First-principles data

NbTa$_{2}$K$_{3}$O$_{9}$ in P4/mmm by PBE0@PBE -> calculated lowest direct bandgap 4.760 eV